## Si substituting for Sc at the Σ5 (310)[001] symmetric tilt grain boundary in L12 Al₃Sc, solute concentration per unit boundary area: 1.89 nm⁻²
r2SCAN meta-GGA results
remark: the solute changed the boundary's structure
nearest-neighbour Si–Al spacing (minimum): 2.48 Å
nearest-neighbour Si–Sc spacing (minimum): 2.69 Å
increase in normal expansion over the pure, solute-free grain boundary: 0.17 Å